- Cl at the Σ17 (530)[001] STGB in bcc Mo, one solute atom per 0.87 nm²: PBEsol (remark: only its sign in r2SCAN was checked against measurements) Rice-Wang strengthening energy per solute atom (positive = strengthening, negative = embrittling), solute in its most stable site on either fracture surface -4.13 eV